Computed values

According to r2SCAN ΔSCF on r2SCAN+rVV10 geometries, a surface Hf atom (bonded to 4 F and O, and to 2 N of the adsorbate; 0.1 Å below the adsorbate-free surface's top heavy atom) beside intact adsorbed SiH(NMe2)3 on fluorinated monoclinic HfO2(-111), with 18.3 F per nm² (coverage 0.76 per nm²) (remark: its lab check passed, but had no case like this; the surface is metastable, as it has a lower form; its calibration, in a metal, may not carry over; a bond of the surface opens; less sure for a transition metal in a compound) has a Hf 4f7/2 core-level binding energy (CLBE, from the surface's pre-adsorption vacuum level, aligned to one measured peak) of 24.88 eV.